DFT results

Formula & Space group & Functional & Energy to give off solid Mg [eV per Mg atom] & Mass that the first step gives off as Mg [%] \\
\hline
Mg$_6$Ge$_2$Si & Immm & r2SCAN & 0.31 & 15.2 \\
SnRh$_2$Mg & Fm$\bar{3}$m & r2SCAN & 1.55 & 7.0 \\